Simulation summary

ωB97M-V//ωB97X-D3(BJ) predicts that gaseous V(tBu)Cl3 (name: (tert-butyl)trichlorovanadium) has a cation relaxation energy (E_rearranged − E_neutral geometry) of -0.76 eV and an energy of the rearranged anion minimum relative to the vertically formed anion of -0.65 eV.
ωB97M-V//ωB97X-D3(BJ) predicts that gaseous LaCl3(py) (name: trichloro(pyridine)lanthanum) has an energy change on structural relaxation of the cation after vertical ionization of -1.15 eV and a change in anion energy upon geometry optimization from the neutral structure of -0.50 eV.
ωB97M-V//ωB97X-D3(BJ) gives gaseous AsCl2(NiPr2) (name: dichloro(diisopropylamino)arsine) (remark: the ion is at best metastable) an energy change on structural relaxation of the cation after vertical ionization of -0.51 eV.